crystal; case; method; remark; A_iso(²⁹Si) [MHz]; b(²⁹Si) (A∥ = a + 2b) [MHz]
elemental silicon-I; substitutional S dopant neighboring a substitutional C dopant, charge +1, spin 1/2, about C3v symmetry, nucleus: Si with 1 C at 1.91 Å and 3 Si at 2.37 to 2.41 Å, 1.91 Å from the atom with the most spin, mean of 3 alike; DD-PBE0 on HSE06 geometries; "sensitive to the k-mesh; rough, as it's sensitive to the k-mesh; the isotropic part lacks core polarization"; 22.1; 0.38